| compound | space group | case | method | result |
|---|---|---|---|---|
| YPd2B2C | I4/mmm | - | r²SCAN | formation energy per atom -0.55 eV atom⁻¹ |
| ZnTiMoO6 | P3 | - | r2SCANh | formation energy per atom -2.35 eV atom⁻¹ |
| Si2TeS3 | C2 | temperature: 300 | Boltzmann equation in the hybrid HSE06 | mean phonon thermal conductivity at 300 K from Boltzmann transport with the HSE06 hybrid functional 7.80 W m⁻¹ K⁻¹; HSE06 Boltzmann-transport lattice thermal conductivity κ_l along the poorest-conducting direction at 300 K 6.33 W m⁻¹ K⁻¹; highest-to-lowest directional ratio of lattice thermal conductivity κ_l at 300 K obtained by solving the BTE with HSE06 1.54; average fractional linewidth Γ/ω at T = 300 K from the HSE06 phonon BTE 0.73 %; ratio of coherences' conductivity κ_C to total lattice thermal conductivity at 300 K (Boltzmann equation, HSE06) 0.60 % |
| Be3InPS3 | R3m | - | r2SCAN+rVV10 | bulk modulus B 85 GPa |
| BeNbTe | Cmcm | - | GGA-PBEsol | electron-phonon-coupling-weighted log-average phonon energy 15.1 meV; λ_L (clean limit) 75 nm; superconducting coherence length in the clean limit 24 nm; superconducting gap anisotropy on the Fermi surface 51 %; electron–phonon coupling constant times mean square phonon energy 548 meV² |
| KZr2SbSe6 | P-31m | - | r²SCAN | G 13 GPa; Young's modulus 33 GPa |
| LiCuSb | P4/nmm | - | r²SCAN | electrical resistivity at 300 K 14.2 uOhm cm |
| Li3Nb4Ru3RhSi4 | P-43m | temperature: 300 | Boltzmann equation in PET-MAD, on a structure that the potential relaxed and DFT didn't | coherence (tunnelling) conductivity normalised to total κ_L at 300 K (BTE, MLIP force constants) 2.59 %; relative contribution of four-phonon processes to the scattering of heat-carrying modes at 300 K, from the Boltzmann transport equation with a machine-learned potential 2.7 %; cutoff MFP giving half of the total lattice thermal conductivity at 300 K by the BTE with a machine-learned force field 79.0 nm; lattice thermal conductivity along the a axis at 300 K from the Boltzmann transport equation with a machine learning interatomic potential 12.65 W m⁻¹ K⁻¹; κ_ph,b (300 K, MLIP + BTE) 12.65 W m⁻¹ K⁻¹; MLIP-based BTE lattice thermal conductivity along c at 300 K 12.65 W m⁻¹ K⁻¹ |
| Ag3NbSe4 | P-43m | - | r2SCAN+rVV10 | net magnetization 0.00 Bohr magnetons per atom |
| Ti4Re3 | I4/mmm | - | GGA-PBEsol | theoretical energy gap 0.00 eV |
| ScTi3N3 | Cm | - | r²SCAN | net magnetization 0.00 Bohr magnetons per atom |
| SrLaAsS | F-43m | - | r²SCAN | net magnetization 0.00 Bohr magnetons per atom |
| IOF5 | I4 | - | HSE06+D3 | formation energy per atom -1.20 eV atom⁻¹ |
| NaSc2S3 | P-3m1 | - | r2SCAN+rVV10 | G 48 GPa; Young's modulus 117 GPa |
| LuB12 | Fm-3m | - | r²SCAN | volume per atom 7.9 Å³/atom |
| Cu2In3Sn | P4/nmm | - | r²SCAN | formation energy per atom -0.04 eV atom⁻¹ |
| W2TeSe3 | P3m1 | temperature: 300 | Boltzmann equation in r2SCAN+rVV10 | average lattice thermal conductivity at 300 K (r2SCAN+rVV10) 28.78 W m⁻¹ K⁻¹; lattice contribution to the thermal conductivity along the least conducting axis at 300 K, calculated by solving the BTE with the r²SCAN functional 1.75 W m⁻¹ K⁻¹; κ_L,max/κ_L,min at 300 K (r2SCAN, BTE) 24.20; r2SCAN BTE mode-averaged phonon linewidth normalized by frequency at 300 K 0.24 %; wave-like tunneling fraction of the lattice thermal conductivity at 300 K from the Boltzmann transport equation with r2SCAN 0.10 % |
| CdSn2I6 | C2/m | - | HSE06 with spin-orbit coupling where it matters, averaged at 300 K, over all directions | ⟨m_h*⟩ (HSE06) 1.19 mₑ |
| B3N3H2 | P21/m | - | r2SCAN+rVV10 | formation energy per atom -0.98 eV atom⁻¹ |
| CoSbSe(100) surface | Pca2_1 | without spin polarization | r²SCAN | surface formation energy 0.91 J/m² |
| Pd5CuHg3 | C2/m | - | r²SCAN | formation energy per atom -0.19 eV atom⁻¹ |
| LiBiTe2O8 | C2/c | - | r²SCAN | density 6.91 g/cc; decomposition energy (negative if stable) 36 meV per atom; crystal binding energy relative to isolated atoms 3.83 eV atom⁻¹ |
| Eu2Mg3Cu6In8 | R-3m | - | a learned potential, on a structure that the potential relaxed and DFT didn't | MLIP-relaxed volume (no DFT relaxation) 19.74 Å³/atom; MLIP formation energy (MLIP-relaxed structure, no DFT relaxation) -0.181 eV atom⁻¹; MLIP energy above competing phases (MLIP-relaxed structure, no DFT relaxation) 96 meV per atom |
| Rb5AlO4 | P2_1/c | - | r²SCAN | volume per atom 21.8 Å³/atom |